r2SCAN on HSE06 geometries predicts that a Cd atom occupying a Ga lattice site next to a Mg atom occupying a Ga lattice site in zinc-blende gallium phosphide (space group F-43m) (charge -1, spin 1/2, about Cs symmetry, nucleus: P with 4 Ga at 2.35 to 2.37 Å, 3.75 Å from the atom with the most spin, mean of 2 alike) (remark: the isotropic part lacks core polarization) has an isotropic ³¹P hyperfine coupling a of 12.8 MHz and an axial ³¹P hyperfine coupling b (A∥ = a + 2b) of 8.61 MHz.